Simulation summary

Formula, System, Theory, Result
second transition state of Si-O bond rupture in the wet etching of SiO2 by aqueous OH⁻ (cluster model Si(OSiH3)(OH)2-OSiH3), "1 further explicit water, etchant at 1 mol/L, associative path; at this point: Si-O breaks", B3LYP-D4/C-PCM, Si-O distance (bond to the leaving group) 2.281 Å; magnitude of the imaginary frequency 161 cm-1
second transition state of Si-O bond rupture in the wet etching of SiO2 by aqueous HF2⁻ (cluster model SiF3-OSiH3), "no further explicit waters, etchant at 1 mol/L, associative path; at this point: Si-F forms and H transfer", B3LYP-D4/C-PCM, Si-O distance (bond to the leaving group) 1.811 Å; magnitude of the imaginary frequency 812 cm-1; Si-F distance (forming bond) 2.133 Å; angle between the forming bond and the bond to the leaving group 68 degrees
intermediate in the aqueous cleavage of the Si-O bond of Si(CH3)(OH)2-OSiH3 (a cluster model of a low-k organosilicate) by acid hydrolysis with H3O⁺, "4 further explicit waters, etchant at 1 mol/L, associative path; at this point: adduct", B3LYP-D4/C-PCM, Si-O distance (bond to the leaving group) 1.884 Å
the second transition state in the aqueous cleavage of the Si-O bond of Si(OSiH3)(CH3)2-OSiH3 (a cluster model of a low-k organosilicate) by F⁻, "3 further explicit waters, etchant at 1 mol/L, associative path; at this point: Si-O breaks", B3LYP-D4/C-PCM, Si-O distance (bond to the leaving group) 2.370 Å; magnitude of the imaginary frequency 123 cm-1
second intermediate in the aqueous cleavage of the Si-O bond of SiF3-OHf(OH)3 (a cluster model of a silicate of Hf) by F⁻, "3 further explicit waters, etchant at 1 mol/L, associative path; at this point: adduct", B3LYP-D4/C-PCM, Si-O distance (bond to the leaving group) 1.668 Å
IM2 in HF-assisted H2O cleavage of the Si–O bond of the SiO2 model cluster Si(OH)2F–OSi(OH)3 in water, "3 further explicit waters, etchant at 1 mol/L, associative path; at this point: adduct", B3LYP-D4/C-PCM, Si-O distance (bond to the leaving group) 1.893 Å
the second intermediate in the aqueous cleavage of the Si-O bond of Si(OH)2F-OSiH3 (a cluster model of SiO2) by HF, "6 further explicit waters, etchant at 1 mol/L, associative path; at this point: adduct", B3LYP-D4/C-PCM, Si-O distance (bond to the leaving group) 1.934 Å
"Int2 (SiF3-OSi(OH)3 + HF, Si–O cleavage, SiO2 cluster model, aq.)", "2 further explicit waters, etchant at 1 mol/L, associative path; at this point: adduct", B3LYP-D4/C-PCM, Si-O distance (bond to the leaving group) 1.908 Å
"transition state 2 of the aqueous H3O⁺ acid hydrolysis cleaving Si-O in Si(OSiH3)F2-OSiH3, a cluster representing SiO2", "1 further explicit water, etchant at 1 mol/L, associative path; at this point: H transfer", B3LYP-D4/C-PCM, Si-O distance (bond to the leaving group) 1.790 Å; magnitude of the imaginary frequency 343 cm-1
third transition state in the aqueous cleavage of the Si-O bond of Si(OH)3-OAs(OH)2 (a cluster model of arsenic-doped oxide) by HF2⁻ with NH4⁺, "3 further explicit waters, etchant at 1 mol/L, its parts already together, associative path; at this point: Si-O breaks", B3LYP-D4/C-PCM, Si-O distance (bond to the leaving group) 2.217 Å; magnitude of the imaginary frequency 108 cm-1
third transition state in the aqueous cleavage of the Si-O bond of Si(CH3)F2-OSiH3 (a cluster model of a low-k organosilicate) by water (helped by H3PO4), "3 further explicit waters, etchant at 1 mol/L, associative path; at this point: Si-O breaks and H transfer", B3LYP-D4/C-PCM, Si-O distance (bond to the leaving group) 1.849 Å; magnitude of the imaginary frequency 196 cm-1
the transition state of the gas-phase ligand exchange Ni(acac)2 + SiH(CH3)3 → NiH(acac) + Si(CH3)3(OC(CH3)(CHC(CH3)(O))), triplet path; acac: acetylacetonate, ωB97X-D3(BJ), Si-O distance (forming bond) 1.91 Å; Si-O Mayer bond order (forming bond) 0.53
"Int2 (SiF3-OSiH3 + HF, Si–O cleavage, SiO2 cluster model, aq.)", "2 further explicit waters, etchant at 1 mol/L, associative path; at this point: adduct", B3LYP-D4/C-PCM, Si-O distance (bond to the leaving group) 1.857 Å
the first transition state in the aqueous cleavage of the Si-O bond of Si(CH3)(OH)2-OSi(OH)3 (a cluster model of a low-k organosilicate) by two HF, "3 further explicit waters, etchant at 1 mol/L, its parts already together, associative path; at this point: Si-F forms", B3LYP-D4/C-PCM, Si-O distance (bond to the leaving group) 1.700 Å; magnitude of the imaginary frequency 116 cm-1; Si-F distance (forming bond) 2.237 Å; angle between the forming bond and the bond to the leaving group 172 degrees
"first transition state for acid hydrolysis with H3O⁺ of the Si-O bond between SiH(GeH3)2 and OH in a SiGe cluster model, in water", "3 further explicit waters, etchant at 1 mol/L, associative path; at this point: Si-O forms and H transfer", B3LYP-D4/C-PCM, Si-O distance (bond to the leaving group) 1.808 Å; magnitude of the imaginary frequency 449 cm-1; Si-O distance (forming bond) 2.378 Å; angle between the forming bond and the bond to the leaving group 168 degrees
the fifth transition state in the aqueous cleavage of the Si-O bond of SiF2-O in the ring SiF2O(SiH2O) (a cluster model of strained SiO2) by H3PO4, "3 further explicit waters, etchant at 1 mol/L, associative path; at this point: Si-O breaks", B3LYP-D4/C-PCM, Si-O distance (bond to the leaving group) 2.245 Å; magnitude of the imaginary frequency 143 cm-1
"first transition state for acid hydrolysis with H3O⁺ of the Si-O bond between SiF3 and OSiH3 in a SiO2 cluster model, in water", "1 further explicit water, etchant at 1 mol/L, associative path; at this point: Si-O forms", B3LYP-D4/C-PCM, Si-O distance (bond to the leaving group) 1.634 Å; magnitude of the imaginary frequency 200 cm-1; Si-O distance (forming bond) 2.227 Å; angle between the forming bond and the bond to the leaving group 83 degrees
first intermediate in the aqueous cleavage of the Si-O bond of Si(OH)2F-OH by F⁻ with NH4⁺, "3 further explicit waters, etchant at 1 mol/L, its parts already together, associative path; at this point: adduct", B3LYP-D4/C-PCM, Si-O distance (bond to the leaving group) 1.682 Å
the third transition state in the aqueous cleavage of the Si-O bond of Si(OH)2F-OSiH3 (a cluster model of SiO2) by HF, "1 further explicit water, etchant at 1 mol/L, associative path; at this point: Si-O breaks", B3LYP-D4/C-PCM, Si-O distance (bond to the leaving group) 2.310 Å; magnitude of the imaginary frequency 78 cm-1
intermediate in the aqueous cleavage of the Si-O bond of Si(OH)3-OB(OH)3⁻ (a cluster model of borosilicate glass) by OH⁻ with N(CH3)4⁺, "3 further explicit waters, etchant at 1 mol/L, its parts already together, associative path; at this point: adduct", B3LYP-D4/C-PCM, Si-O distance (bond to the leaving group) 1.642 Å
second transition state in the aqueous cleavage of the Si-O bond of Si(CH3)2(OH)-OSi(OH)3 (a cluster model of a low-k organosilicate) by water (helped by NH3), "3 further explicit waters, etchant at 1 mol/L, associative path; at this point: Si-O breaks", B3LYP-D4/C-PCM, Si-O distance (bond to the leaving group) 2.280 Å; magnitude of the imaginary frequency 114 cm-1
initial complex of Si(CH3)2(OCH3)2 with Al(CH3)3 on the gas-phase ligand-exchange pathway to Si(CH3)3(OCH3) + Al(CH3O)(CH3)2, singlet state, ωB97X-D3(BJ), Si-O distance (bond that the reaction breaks) 1.71 Å; Si-O Mayer bond order (bond that the reaction breaks) 0.89; Al-C distance (bond that the reaction breaks) 1.98 Å; Al-C Mayer bond order (bond that the reaction breaks) 1.03; Si-C distance (bond that the reaction forms) 3.65 Å; Si-C Mayer bond order (bond that the reaction forms) 0.02
"first intermediate in the aqueous cleavage of the Si-O bond of Si-OH at a corner of the cube Si8O12, whose other corners bear H (a cluster model of SiO2) by HF2⁻", "3 further explicit waters, etchant at 1 mol/L, associative path; at this point: adduct", B3LYP-D4/C-PCM, Si-O distance (bond to the leaving group) 1.681 Å; Si-F distance (new bond) 1.748 Å; angle between the new bond and the bond to the leaving group 87 degrees
TS for the homogeneous vapor-phase exchange of ligands that converts Si(CH3)(OCH3)3 and Al(CH3)3 into Si(CH3)2(OCH3)2 and Al(CH3O)(CH3)2, along the singlet reaction coordinate, ωB97X-D3(BJ), Si-O distance (breaking bond) 1.83 Å; Si-O Mayer bond order (breaking bond) 0.66; Al-C distance (breaking bond) 2.11 Å; Al-C Mayer bond order (breaking bond) 0.58; Si-C distance (forming bond) 2.19 Å; Si-C Mayer bond order (forming bond) 0.61